First-principles data

Co_3 cluster on Ge(100)-(2×1) with H on both dimer atoms, one apiece, lowest-energy configuration found, surface reaction allowed by r2SCAN+rVV10 (remark: an atom lies within the surface; it reacts with the surface, and a lower structure may well be missing) -> smallest Co-Co separation within the cluster 2.29 Å, distance to the nearest surface H atom 1.59 Å, cluster net charge from Bader analysis 1.05 e, Σm_Hirshfeld over the cluster atoms (spin only) 4.8 μB, metal–support adhesion energy of the whole cluster, with the free cluster held in its adsorbed shape (positive if bound) 6.92 eV
3-atom cobalt cluster supported on the bare (101̄0) surface of wurtzite ZnO, lowest in energy among the flat-lying isomers by r2SCAN+rVV10 -> smallest Co-Co separation within the cluster 2.24 Å, distance to the nearest surface O atom 1.88 Å, cluster net charge from Bader analysis 0.61 e, Σm_Hirshfeld over the cluster atoms (spin only) 5.3 μB, metal–support adhesion energy of the whole cluster, with the free cluster held in its adsorbed shape (positive if bound) 4.81 eV